Simulation summary

Calculations on the 60 In atoms in amorphous In-Ga-Zn-O (In:Ga:Zn = 10:1:1) (pristine structure from quench run 5) with DFT-r2SCAN (remark: not checked against measurements; a learned potential made the glass) yield an initial-state In 1s core-electron binding energy (CEBE) relative to the mean of all In atoms, averaged across the 31 with bonds to 5 O of 0.09 eV and an initial-state In 1s core-electron binding energy (CEBE) relative to the mean of all In atoms, averaged across the 29 with bonds to 6 O of -0.10 eV.